Simulation summary

LAK on r2SCAN geometries gives a Zn atom (bonded to 3 O; 3.06 Å from the defect) at an O vacancy holding one H (charge -1; as H on metal; the missing O was bonded to 1 In and 2 Ga; nearest metals Ga at 1.6 Å, Ga at 1.8 Å, In at 2.3 Å, Zn at 3.2 Å and Zn at 3.2 Å) in low-density amorphous InGaZnO$_4$ (4.75 g/cm³) (remark: such values missed their lab check; a learned potential made the glass; metals trap two of the electrons, and in HSE06 such forms are almost never as stable as charge +1) a quadrupole coupling C_Q of ⁶⁷Zn of 49.0 MHz.